First-principles data

- Si vacancy near the interface of SiO2 on 4H-SiC(11-20), 6.8 Å past interface 2 into 4H-SiC, position bonded to 4 carbon atoms: HSE06 (remark: one site in one model; the defect moves or rebonds away from this site; this method missed its lab check) ε_vert(+2 → +1) − E_VBM of 4H-SiC 1.68 eV, relaxation energy after the vertical transition from charge +2 to +1 0.36 eV, ε_vert(+1 → +2) − E_VBM of 4H-SiC 0.96 eV, relaxation energy after the vertical transition from charge +1 to +2 0.37 eV, offset ΔQ of the potential energy minima in the configuration coordinate diagram, +2/+1 0.8 amu^½ Å
- a-In-Ga-O (cation ratio In:Ga = 1:5), O atom (bonded to 1 In and 3 Ga; 3.00 Å from the defect) at an O vacancy (charge 0; the missing O was bonded to 3 Ga; nearest metals Ga at 1.5 Å, Ga at 1.6 Å, Ga at 2.2 Å, Ga at 3.5 Å and Ga at 3.9 Å): r2SCAN (remark: not checked against measurements; a learned potential made the glass; with the core hole its sign may differ) O 1s XPS binding energy shift (initial-state approximation) referenced to the mean of all O sites in the defect-free film -0.51 eV, O 1s BE shift (initial state only, same atom, defective minus pristine) -0.16 eV
- B20 CoSi (P213), Y on Co's site: RPBE (remark: not checked against measurements) lowest eigenvalue of the elastic dipole tensor (positive for lattice expansion) 26.7 eV, intermediate eigenvalue of the elastic dipole tensor (positive for lattice expansion) 26.7 eV, elastic dipole tensor, max. principal value (> 0 for expansion) 30.0 eV
- a-In-Zn-O (cation ratio In:Zn = 1:1), O atom (bonded to 3 In and 1 Zn; to 3 In and 2 Zn without the defect; 3.57 Å from the defect) at interstitial H (charge -1; as a hydroxyl; nearest metals Zn at 2.3 Å, In at 2.5 Å, In at 2.6 Å, In at 2.8 Å and In at 2.8 Å): r2SCAN (remark: such values missed their lab check; a learned potential made the glass; metals trap two of the electrons, and in HSE06 such forms are almost never as stable as charge +1; includes a lasting rearrangement of the glass) ¹⁷O quadrupolar coupling constant C_Q 2.58 MHz, asymmetry parameter of the nuclear quadrupole interaction 0.33
- the reactant complex of the gas-phase reaction MoO2Br2 + B(OH)(OSiH3)2 → MoO2(OB(OSiH3)2)Br + HBr, singlet; second reactant: a molecular model of boron's hydroxyl; surface modeled: silica: ωB97X-D3(BJ) ΔS(298 K, 1 bar) relative to separated reactants -171.4 J/(mol K), sum of Hirshfeld charges on the atoms of the first reactant -0.05 e
- gaseous MeCN, name: acetonitrile: ωB97X-D3(BJ) vibrational zero-point energy 1.245 eV, ω_min (harmonic) 389 1/cm, maximum harmonic vibrational wavenumber 3170 1/cm
- Mo interstitial in a-Ta₂O₅, charge state +2, EF at midgap, averaged over the lowest-energy site of each cell: DD-PBE0 on r2SCAN geometries (remark: not checked against measurements; a learned potential made the glass) solution energy with a gas-phase Mo atom as reference -5.72 eV
- gas-phase electron-impact dissociative ionization SnFBr₂ + e⁻ → F⁺ + SnBr₂ + 2e⁻: ωB97M-V//ωB97X-D3(BJ) (remark: not checked against measurements) thermodynamic threshold (T = 0 K) 20.43 eV
- clean MgO(100), reaction MgCl2(CO)* + 2 H* (on O) → Mg vacancy holding 2 H + MgCl2(CO)(g) at a top Mg atom (originally bonded to 5 O), 1.41 nm² supercell: rev-vdW-DF2//r2SCAN+rVV10 (remark: not checked against measurements; a state may be metastable) E_des of the etch product 2.44 eV
- elementary step CH₃CH₂CH₃* → CH₃CH₂CH₂* + H* on the Si-terminated (210) surface of TiSi (cell with b < c < a): harmonic transition-state theory on RPBE//rev-vdW-DF2 (remark: the reactant is unbound in this method, so this means little) log10 of the forward rate constant in s⁻¹ at 200 °C -1.0, log10 of the forward rate constant in s⁻¹ at 300 °C 1.2, log10 of the forward rate constant in s⁻¹ at 400 °C 2.8
- amorphous indium gallium zinc oxide with an atomic ratio of In:Ga:Zn = 2:1:2, O atom (bonded to 1 In, 1 Ga and 2 Zn; 2.82 Å from the defect) at an O vacancy (charge +2; the missing O was bonded to 2 In and 1 Zn; nearest metals In at 2.3 Å, In at 2.4 Å, Zn at 2.8 Å, In at 2.8 Å and In at 3.1 Å): LAK on r2SCAN geometries (remark: such values missed their lab check; a learned potential made the glass) ¹⁷O quadrupolar coupling constant C_Q 2.32 MHz
- wurtzite AlN containing 16.7 at.% scandium relative to total cations, (0001)-oriented film at 0% biaxial strain, single Al₄₀Sc₈N₄₈ special quasirandom structure, monodomain: r2SCAN (remark: not checked against measurements) piezoelectric coefficient e33 1.93 C/m2, piezoelectric coefficient e31 -0.66 C/m2, piezoelectric coefficient e15 -0.27 C/m2, effective e31 of a clamped film -1.49 C/m2
- monoanion [Ge(C₂O₄)(OH)₃(H₂O)]⁻ in water solution, distorted octahedral, singlet, ligand bound by 2 carboxyl O; ligand, in any protonation state: oxalate: B3LYP-D4/C-PCM with no outer waters distance from the Ge center to the coordinated carboxyl oxygen 1.963 Å, bond length R(Ge–OH) 1.825 Å, bond length R(Ge–OH₂) 2.307 Å
- SiCH₃* + H* → CH₄* + Si* step on the Si-terminated (101̄2) facet of TaSi₂: RPBE//rev-vdW-DF2 (remark: not checked against measurements) reaction energy E_rxn, non-interacting separate adsorbates 0.17 eV
- OH-terminated amorphous SiO₂ (4.1 OH nm⁻²), MoO2Cl2 adsorbed on a full inhibitor layer of (diethylamino)trimethylsilane (bound by SiMe3(NEt2) + H* → SiC3H9* + C4H11N; 2.8 per nm²), surface cell area 1.45 nm²: optB88-vdW//r2SCAN+rVV10 (remark: not checked against measurements; one patch of a glass that a learned potential made; the slab has a lower form) energy change on adsorption of the intact molecule (negative if bound) -0.61 eV
- tetragonal P₂Pd₂Sr (I4/mmm, no. 139), at the r2SCAN equilibrium geometry: r2SCAN + Boltzmann transport with a constant mean free path (remark: not checked against measurements) transverse ordinary magnetoresistance Δρ/ρ0 (three-axis mean, B × mean free path = 100 T·nm) 0.27 %, transverse ordinary magnetoresistance Δρ/ρ0 (three-axis mean, B × mean free path = 1000 T·nm) 14 %, orbital contribution to the longitudinal magnetoresistance at Bλ = 100 T nm, averaged over x, y and z 0.19 %, orbital contribution to the longitudinal magnetoresistance at Bλ = 1000 T nm, averaged over x, y and z 11 %
- conversion of cyclo[C(CH₃)(SiI)CHCHCHCH]* to cyclo[C(CH₃)(Si)CHCHCHCH]* + I* over PtSi(011) (Si-terminated, axes chosen so that b < a < c): RPBE//rev-vdW-DF2 (remark: not checked against measurements) reaction energy E_rxn, non-interacting separate adsorbates -0.65 eV
- K interstitial in a-ZrSiO₄, EF = Eg/2 above the VBM: DD-PBE0 on r2SCAN geometries (remark: not checked against measurements; a learned potential made the glass) thermodynamically stable charge state 1 e
- S on W's site in free-standing monolayer WS2 (2H) under 4% biaxial tension: rev-vdW-DF2 equilibrium charge state at midgap 0.00 e
- CsCl-type LaZn (Pm3̄m, no. 221): RPBE (remark: the lattice has imaginary phonons at 295 K in one or more functionals) cell length a 3.814 Å; vs experimental value: a = 3.76 Å (B2)
- isolated neutral He–Ir diatomic system, lowest-energy state found, separate α and β spatial orbitals: scalar-relativistic r2SCAN number of spin-up minus spin-down electrons with the atoms 1.4 Å apart 1, number of spin-up minus spin-down electrons with the atoms 1.5 Å apart 1, number of spin-up minus spin-down electrons with the atoms 1.8 Å apart 3, number of spin-up minus spin-down electrons with the atoms 2 Å apart 3, number of spin-up minus spin-down electrons with the atoms 2.2 Å apart 3, number of spin-up minus spin-down electrons with the atoms 2.4 Å apart 3
- cubic Al₃Sc (Pm3̄m, no. 221), Cu_Al at the (111) APB, R = 1/2[11̄0]: r2SCAN (VASP) defect relaxation volume away from the fault, in the bulk-like region -3.7 Å^3
- amorphous In-Ga-Zn oxide (In:Ga:Zn = 5:1:6), In atom (bonded to 6 O; 3.51 Å from the defect) at interstitial H (charge -1; as a hydroxyl; nearest metals Zn at 2.4 Å, Zn at 2.5 Å, In at 2.6 Å, In at 2.6 Å and In at 3.1 Å): r2SCAN (remark: not checked against measurements; a learned potential made the glass; it may ionize in a larger cell; metals trap two of the electrons, and in HSE06 such forms are almost never as stable as charge +1; includes a lasting rearrangement of the glass; without the cell's charged background, about 0.2 eV higher per unit of positive charge; with the core hole its sign may differ) In 1s XPS binding energy shift (initial-state approximation) referenced to the mean of all In sites in the defect-free film -0.35 eV, In 1s BE shift (initial state only, same atom, defective minus pristine) -0.03 eV
- LaAuSb (P63/mmc), r2SCAN structure: r2SCAN + Boltzmann transport with a constant mean free path (remark: this method missed its lab check; without dispersion, so weakly bound layers or chains may lie too far apart; its Fermi surface is small, so slight doping could change this greatly; the bands' parts of the mean Hall coefficient nearly cancel, so unequal scattering could change even its sign) effective carrier density derived from the magnitude of the averaged Hall coefficient at 295 K 0.0261 ×10²² cm⁻³, ratio of Hall mobility to mean free path (in nm) at 295 K 6.74 cm²/Vs